Computed values

gallium zinc oxide (amorphous, 2 Ga per 1 Zn), O atom (bonded to 3 Ga; 2.25 Å from the defect) at interstitial H (charge -1; as a hydroxyl; nearest metals Ga at 2.4 Å, Zn at 2.5 Å, Zn at 2.7 Å, Ga at 3.2 Å and Ga at 3.2 Å) by r2SCAN meta-GGA (remark: such values missed their lab check; a learned potential made the glass; metals trap two of the electrons) → NQCC C_Q for ¹⁷O 5.82 MHz, η (EFG) 0.31
Si on Ga's site with added H near the interface of Si3N4 on the polar faces of GaN, 0.8 Å into the GaN from its (0001) gallium-face interface with Si3N4 (interface 1) by r2SCAN meta-GGA (remark: one site in one model; its depth differs with its charge; not checked against measurements) → binding energy relative to an isolated H atom (positive if bound) with the Fermi level at the valence band maximum of GaN 4.22 eV, binding energy relative to an isolated H atom with the Fermi level at midgap of GaN (positive = bound) 3.04 eV
zero-bias junction of FE Hf0.5Zr0.5O2(001) (Pca2_1) with Ti-terminated TiN(111) on both sides, 8 cation planes thick, ordered alloy, rock-salt TiN strained to fit the film, abrupt single-domain model, polarization counted from cubic fluorite, with Ta in place of all the outermost cations and 1/2 O added for each outermost cation at its top interface, polarized away from the top interface, at the interface that the polarization points toward by r²SCAN+rVV10 (remark: not checked against measurements; the film became distorted at an interface; the film reconstructed here) → interplanar distance from the film's interfacial cation layer to the nearest electrode plane 2.64 Å, buckling of the first electrode layer 0.18 Å, net Bader charge on the half of the electrode adjacent to the interface 5.95 e/nm², average Bader charge of the film's outermost O atoms -1.41 e, maximum vertical offset Δz of the film's O from its outermost cations (positive toward the electrode) 1.55 Å
N loss from TaNI3* to give TaI3* and N* on N-terminated ε-TaN(10-11) by rev-vdW-DF2 → tantalum-nitrogen distance in the activated complex (bond being broken) 3.18 Å, magnitude of the imaginary vibrational wavenumber at the saddle point, slab kept rigid 32 cm⁻¹, q_ads(TS), net Bader charge -1.32 e, change in forward activation energy on including zero-point energy -0.03 eV
fluorinated rutile SnO2 (110) facet with 9.3 × 10¹⁴ F atoms/cm², reaction Sn* + 4 F* + 2 HI(g) → Sn vacancy + SnF2I2(g) + 2 HF(g) at a top Sn atom (originally bonded to 5 O and 1 F), in-plane supercell area: 1.29 nm2 by rev-vdW-DF2//r²SCAN+rVV10 (remark: r2SCAN+rVV10 missed its lab check on which materials etch; sensitive to the slab's thickness) → ΔE_overall per atom removed 3.29 eV
indium zinc oxide (amorphous, 5 In per 1 Zn), O atom (neighbours In at 2.14 Å (which has 6 O), In at 2.17 Å (5 O), In at 2.20 Å (6 O), In at 2.46 Å (6 O); 3.7 Å from the defect) at an O vacancy holding one H (charge -1; as H on metal; the missing O was bonded to 3 In; nearest metals In at 1.7 Å, In at 2.0 Å, In at 2.3 Å, In at 2.9 Å and Zn at 3.4 Å) by r²SCAN ΔSCF (remark: not checked against measurements; a learned potential made the glass; the structure isn't a minimum in HSE06; it may ionize in a larger cell; metals trap two of the electrons, and in HSE06 such forms are almost never as stable as charge +1; without the cell's charged background, about 0.2 eV higher per unit of positive charge) → XPS chemical shift ΔE_b of the O 1s level relative to its mean in the defect-free film -0.41 eV
Si(100)-(2×1), with one OH and one H on each dimer, and every OH on the same side of the row, C atom (in a molecule with no bond to the surface; bonded to H and 2 C; one of 5 alike) of intact adsorbed benzaldehyde, coverage 0.85 per nm² by r²SCAN on r²SCAN+rVV10 geometries (remark: the surface is metastable, as it has a lower form; at best metastable, as a reacted form is lower; less sure, as electrons probably drifted into a level that the hole pulls down) → Bader charge on core-ionised C, counting the hole's positive charge -1.20 e, Bader electrons gained by the adsorbate upon core-hole creation (overestimates the charge transfer) 0.07
Pd in place of one Si atom 4.4 Å below the Co/Si-terminated CoSi(100) surface by rev-vdW-DF2 (remark: this method missed its lab check on pure metals; the clean slab may be magnetic) → formation energy of substitutional Pd on the Si site (referenced to the elemental solids) 2.11 eV
AlN(10-10) with one OH on each top Al and one H on each top N, after 4.3 OH per nm² are replaced by Br, in-plane supercell area: 0.93 nm2 by rev-vdW-DF2//r²SCAN+rVV10 (remark: the starting surface has a lower form) → change in vacuum level on surface modification, aligned to the potential in the slab interior 0.95 eV
baddeleyite-type hafnium oxide, defect pair of Mg replacing Hf and W replacing Hf (Mg_Hf–W_Hf), charge -2, spin 1, about C1 symmetry, nucleus: O with 1 Hf at 1.99 Å, 1 W at 2.00 Å and 1 Mg at 2.03 Å, 2.0 Å from the atom with the most spin by HSE06 hybrid DFT → smallest-magnitude principal value of the ¹⁷O hyperfine tensor 0.25 MHz, ¹⁷O A-tensor eigenvalue of intermediate magnitude 3.47 MHz, oxygen-17 hyperfine interaction tensor eigenvalue farthest from zero -5.36 MHz, core spin-polarisation contribution to A_iso(¹⁷O) 1.16 MHz
wurtzite ZnO (space group P63mc), Ru on Zn's site, charge 0, spin 2, about Cs symmetry by PBEsol on HSE06 geometries → sum of O atomic spin populations 0.79 electrons, sum of Ru atomic spin populations 3.11 electrons, sum of Zn atomic spin populations 0.10 electrons
bare GaN(10-10), ordered monolayer of the sulfonic acid C10H5F17O3S (R-SO3H → RSO3* + H*, R = 1H,1H,2H,2H-perfluorodecyl, H* on a surface anion), 2.43 molecules per nm², 2 per cell by rev-vdW-DF2 (remark: this kind of calculation missed its lab check; such tilts were far too large) → tail tilt ⟨θ⟩ from the surface normal 52 °
clean (110) facet of RuO2, ordered monolayer of C6H6O (R-OH → RO* + H*, R = phenyl, H* on a surface anion), 3.4 molecules/nm², 2 per cell by optB88-vdW on rev-vdW-DF2 geometries (remark: this kind of calculation missed its lab check; r2SCAN+rVV10's magnetism here may be an artefact; such changes were mostly too negative; noisy by about 0.05 eV; without spin, though the layer may be magnetic) → work function difference (coated minus uncoated) -0.86 eV
amorphous SiO2 film on amorphous InGaZnO4, O atom (bonded to 1 Ga at 1.89 Å, 1 W at 1.90 Å and 1 In at 2.22 Å; bonded to the added W; 6.3 Å into the amorphous InGaZnO4 from the other interface) at W on Ga's site with added H (charge +3; spin moment 1 μB; 6.8 Å into the amorphous InGaZnO4 from the interface) in a stack by HSE06 hybrid DFT (remark: one small model of the interface; includes a wider rearrangement of the stack; an unsure alignment) → ground-state IAO charge of O -0.72 e
NF3 adsorbed on fluorinated β-Ga2O3(010) with 2.9 terminal and 8.7 bridging F per nm², molecular adsorption, coverage 0.73 nm⁻² by RPBE-D3//r²SCAN+rVV10 (remark: not checked against measurements; the surface is metastable, as it has a lower form) → adsorption energy E_ads (negative = exothermic) -0.10 eV
ligand-transfer intermediate in the gas-phase reaction Ti(CH3)3Br + Al(CH3)3 → Ti(CH3)4 + Al(CH3)2Br, singlet spin state, has both the bonds the reaction breaks and those it forms, lies off the path by ωB97X-D3(BJ) → Ti-Br internuclear distance for the bond broken in going from reactants to products 2.66 Å, MBO(Ti–Br) for the bond broken during the reaction 0.55, Al-C internuclear distance for the bond broken in going from reactants to products 2.04 Å, MBO(Al–C) for the bond broken during the reaction 0.74, titanium–carbon distance for the bond that the reaction forms 2.48 Å, bond order (Mayer) of the Ti–C bond formed on going from reactants to products 0.43
fluorinated monoclinic ZrO2(-111), with 18.0 F per nm², reaction Zr* + 4 F* + N2H4(g) → Zr vacancy + ZrF4(N2H4)(g) at a top Zr atom (originally bonded to 6 F; already out on the surface, 6.4 Å from its lattice site), in a rebuilt form of the surface, 1.33 nm² cell by ωB97M-V//r²SCAN+rVV10 (remark: not checked against measurements; the surface has many rebuilt forms, and lower ones may exist; the surface is metastable, as it has a lower form) → ΔE_overall per atom removed 1.45 eV
indium gallium oxide (amorphous, 2 In per 1 Ga), Ga atom (bonded to 5 O; 3.53 Å from the defect) at an O vacancy holding one H (charge -1; as H on metal; the missing O was bonded to 2 In and 1 Ga; nearest metals Ga at 1.8 Å, In at 2.0 Å, In at 2.4 Å, In at 3.4 Å and In at 3.5 Å) by HSE06 on r²SCAN geometries (remark: such values missed their lab check; a learned potential made the glass; it may ionize in a larger cell; metals trap two of the electrons, and in HSE06 such forms are almost never as stable as charge +1; includes a lasting rearrangement of the glass) → ⁷¹Ga C_Q 17.1 MHz
non-crystalline In–Ga–Zn oxide with [In]:[Ga]:[Zn] = 1:2:1, O atom (bonded to 1 In, 1 Ga and 1 Zn; 2.38 Å from the defect) at an O vacancy holding two H (charge +2; as one H on metal and a hydroxyl; the missing O was bonded to 2 In, 1 Ga and 1 Zn; nearest metals Zn at 2.0 Å, In at 2.2 Å, In at 2.3 Å, Ga at 2.5 Å and In at 3.4 Å) by LAK on r²SCAN geometries (remark: such values missed their lab check; a learned potential made the glass; the sign means little, as η is near 1) → NQCC C_Q for ¹⁷O -3.54 MHz
corundum (alumina), defect pair of C replacing Al and the O vacancy (C_Al–V_O), net magnetization 1 μB (q = -2), 0 μB (q = -3), metastable geometry for q = -2 by DD-r²SCAN (remark: it has rearranged away from the named sites; the same atoms are lower as another defect; one charge is never the lowest (negative U); a lower electronic state was found; such values missed their lab check) → Franck–Condon relaxation energy in charge state -3 after a vertical transition from charge state -2 5.19 eV
La2Si2O7 (amorphous), reaction Si-O + HF → Si-F + H-O of one molecule with one Si-O bond, 1.61 Å Si–O bond, the one site taken for a low TS, attacked Si neighbours 4 O, leaving O neighbours 1 Si and 2 La, 121° and 125° to the bond, FS by r²SCAN+rVV10 (remark: a learned potential made the glass; other bonds change too; the attacked bond doesn't fully break) → internuclear distance r between the attacked silicon and the leaving oxygen 1.72 Å, distance between the attacked Si and the F of the molecule 1.91 Å, F(molecule)–H(transferred) distance 1.95 Å, d(O_leaving–H_transferred) 0.98 Å
dissociation of adsorbed SiHBr3 into adsorbed SiBr3 and H on Si/Ti-terminated C54 TiSi2(131) (a < b < c setting) by optB88-vdW//rev-vdW-DF2 (remark: the same calculation in rev-vdW-DF2 missed its lab check; it probably has a faster way to split) → energy barrier for the surface reaction from the adsorbed initial state 0.06 eV, transition-state energy referenced to the vapour-phase reactant -1.23 eV
monoclinic zirconia (space group P2_1/c, no. 14), Ni replacing Zr (Ni_Zr), net magnetization 2 μB (q = +2), 1 μB (q = +1), metastable geometry for q = +1 by HSE06 hybrid DFT (remark: the same atoms are lower as another defect; such values missed their lab check) → Franck–Condon relaxation energy in charge state +2 after a vertical transition from charge state +1 0.87 eV, mean number of phonons emitted (Huang–Rhys factor) on relaxing in charge state +2 from the charge +1 geometry 22, effective phonon energy at charge +2, +2/+1 configuration coordinate 31 meV, Franck–Condon relaxation energy in charge state +1 after a vertical transition from charge state +2 0.96 eV, mean number of phonons emitted (Huang–Rhys factor) on relaxing in charge state +1 from the charge +2 geometry 23, effective phonon energy at charge +1, +2/+1 configuration coordinate 35 meV
gaseous La(NH2)(OEt)2, name: amidodiethoxolanthanum by ωB97X-D3(BJ) → zero-point vibrational energy 4.429 eV